Crystal  Method  Remark  Result
Pd3Sn on InGaAs2(001)  DFT-r2SCAN  -  interface energy per unit area 0.55 J/m^2
zinc-blende beryllium telluride (110)/tetragonal zinc silicon arsenide (110), coincidence cell 3  DFT-HSE06  this method missed its lab check  barrier height for holes going from BeTe to ZnSiAs₂ -0.04 eV; barrier height for electrons going from ZnSiAs₂ to BeTe 0.65 eV
P63/mmc Hf(0001) on P63/mmc MoSe2(0001)  r2SCAN+rVV10  this method failed a lab check: work of separation  interfacial work of separation 2.26 J/m^2
tantalum diboride on H-terminated diamond (111)  DFT-r2SCAN  -  interface energy per unit area 1.17 J/m^2
F-43m AlAs(110) on I-42d CuAlSe2(110)  r2SCAN+rVV10 with HSE06 band edges  -  barrier height for holes going from AlAs to CuAlSe₂ 0.26 eV
titanium nitride (001)/Si-ended W5Si3-type pentatungsten trisilicide (110) interface  r2SCAN+rVV10  -  interfacial work of separation 1.42 J/m^2; work of adhesion Wad (at most 2γ_metal) 1.42 J/m^2; Young–Dupré contact angle 102 degrees; interfacial separation 2.10 Å
rock-salt magnesium oxide (100)/monazite neodymium phosphate (011)  r2SCAN+rVV10 with HSE06 band edges  4f levels left out  barrier height for holes going from MgO to NdPO₄ 1.29 eV; barrier height for electrons going from NdPO₄ to MgO 0.47 eV
Al₀.₂₅Ga₀.₇₅Sb/aluminum antimonide on a (110) Al₀.₃₁₂₅Ga₀.₆₈₇₅Sb substrate  HSE06 + SOC  -  barrier height for electrons going from Al₀.₂₅Ga₀.₇₅Sb to AlSb 0.290 eV; barrier height for holes going from Al₀.₂₅Ga₀.₇₅Sb to AlSb 0.321 eV; calculated bandgap of Al₀.₂₅Ga₀.₇₅Sb 0.860 eV; calculated bandgap of AlSb 1.471 eV
ZrPt3 on AlSb(110)  r2SCAN with HSE06 band edges  this method failed its lab check  n-type Schottky barrier height 0.99 eV; p-type Schottky barrier height 0.58 eV
P63/mmc Os(0001) on C2/c Y2SiO5(11-1)  r2SCAN+rVV10  this method failed a lab check: work of separation  interfacial work of separation 1.33 J/m^2
tetragonal SmSF (001)/tetragonal Ca₄Sb₂O (001)  r2SCAN+rVV10 with HSE06 band edges  4f levels left out  barrier height for holes going from SmSF to Ca₄Sb₂O -2.34 eV; barrier height for electrons going from Ca₄Sb₂O to SmSF -1.67 eV
anti-ThCr2Si2-type Gd₂BiO₂ (101)/Td-WTe₂ (001) interface  r2SCAN+rVV10  -  interfacial work of separation 0.67 J/m^2; minimum interfacial distance 3.00 Å; work function difference (Gd₂BiO₂ minus WTe₂) -2.57 eV